CrAsS₄ (space group No. 12) was studied in r2SCAN+rVV10, where its electron mass (at 2° from c) equals 0.91 m_e, its electron mass (along b) equals 1.1 m_e and its electron mass (at 2° from the normal to the bc plane) equals 2.1 m_e.
CaLa₂NpN₄ (space group No. 42) was studied in DFT-r2SCAN, where its electron mass (along c) equals 0.49 m_e, its electron mass (along a) equals 0.55 m_e and its electron mass (along b) equals 6.6 m_e.
K₃CeU₂Se₆ (space group No. 12) was studied in r2SCAN+rVV10, where its electron mass (along a) equals 0.40 m_e, its electron mass (along b) equals 0.41 m_e and its electron mass (normal to the ab plane) equals 0.76 m_e.
Ge₃MoF₉ (space group No. 9) was studied in r2SCAN+U, where its electron mass (at 14° from a) equals 1.1 m_e, its electron mass (along b) equals 2.1 m_e and its electron mass (at 14° from the normal to the ab plane) equals 3.2 m_e.
GaPCl (space group No. 166) was studied in r2SCAN+rVV10, where its electron mass (in the ab plane) equals 0.16 m_e.
Within r2SCAN+U, Ca₂CoScO₆ (space group No. 14) is found to have an electron mass (along b) of 1.9 m_e, an electron mass (at 3° from the normal to the bc plane) of 2.4 m_e and an electron mass (at 3° from c) of 3.6 m_e.
Rb₃Ag₂UCl₉ (space group No. 12) was studied in r2SCAN+U, where its electron mass (along b) equals 3.1 m_e, its electron mass (along c) equals 7.3 m_e and its electron mass (normal to the bc plane) equals 30 m_e.
Within DFT-r2SCAN, K₂Na₂Eu₄Ta₂O₁₃ (space group No. 15) is found to have an electron mass (along c) of 32 m_e.
Within r2SCAN+U, KNi₃AlSi₃O₁₀(OH)₂ (space group No. 1) is found to have an electron mass (normal to the ab plane) of 0.63 m_e and an electron mass (across that direction) of 0.48 m_e.
C₂₄H₂₂FeN₄O₂ (space group No. 2) was studied in r2SCAN+rVV10, where its electron mass (at 8° from [1−1−1]) equals 1.8 m_e, its electron mass (at 8° from [1−11]) equals 7.0 m_e and its electron mass (at 15° from [110]) equals 29 m_e.
CsAuSe₂ (space group No. 63) was studied in r2SCAN+rVV10, where its electron mass (along c) equals 0.29 m_e, its electron mass (along b) equals 1.4 m_e and its electron mass (along a) equals 2.4 m_e.
Li8Sb2Se (space group Immm) was studied in DFT-r2SCAN, where its electron mass (along c) equals 0.31 m_e, its electron mass (along a) equals 0.41 m_e and its electron mass (along b) equals 0.90 m_e.
Within r2SCAN+rVV10, NaHfVSe₄ (space group No. 8) is found to have an electron mass (along c) of 0.63 m_e, an electron mass (along b) of 0.95 m_e and an electron mass (normal to the bc plane) of 47 m_e.
(NH₄)₂MnCl₄·2H₂O (space group No. 121) was studied in r2SCAN+U+rVV10, where its electron mass (in the ab plane) equals 0.41 m_e and its electron mass (along c) equals 0.44 m_e.
Within DFT-r2SCAN, Li₃CeSb₂ (space group No. 164) is found to have an electron mass (in the ab plane) of 0.38 m_e and an electron mass (along c) of 0.49 m_e.
Within DFT-r2SCAN, CdPa2O6 (space group Immm) is found to have an electron mass (along c) of 1.9 m_e, an electron mass (along b) of 3.1 m_e and an electron mass (along a) of 5.1 m_e.
K(NH3)2Br (space group C2/c) was studied in r2SCAN+rVV10, where its electron mass (at 9° from c) equals 0.39 m_e, its electron mass (along b) equals 0.44 m_e and its electron mass (at 9° from the normal to the bc plane) equals 0.48 m_e.
Within r2SCAN+rVV10, Cs₃La₃HfS₈ (space group No. 166) is found to have an electron mass (in the ab plane) of 0.53 m_e and an electron mass (along c) of 1.2 m_e.
Sr₂VO(AsO₄)₂ (space group No. 9) was studied in r2SCAN+U, where its electron mass (along [101]) equals 1.2 m_e and its electron mass (at 5° from [10−1]) equals 39 m_e.
Within DFT-r2SCAN, SrZnF₄ (space group No. 14) is found to have an electron mass (at 5° from c) of 0.56 m_e and an electron mass (across that direction) of 0.54 m_e.
Within DFT-r2SCAN, K₂CdZn₂O₄ (space group No. 12) is found to have an electron mass (along b) of 0.33 m_e, an electron mass (along a) of 0.38 m_e and an electron mass (normal to the ab plane) of 0.41 m_e.
KY₃Ag₂Se₆ (space group No. 12) was studied in r2SCAN+rVV10, where its electron mass (along b) equals 0.48 m_e, its electron mass (at 6° from c) equals 0.63 m_e and its electron mass (at 6° from the normal to the bc plane) equals 1.6 m_e.
CsKPdBr4 (space group Pmmm) was studied in r2SCAN+rVV10, where its electron mass (along b) equals 0.54 m_e, its electron mass (along c) equals 0.88 m_e and its electron mass (along a) equals 11 m_e.
SrCdBiH (space group No. 129) was studied in DFT-r2SCAN, where its electron mass (in the ab plane) equals 0.15 m_e and its electron mass (along c) equals 0.93 m_e.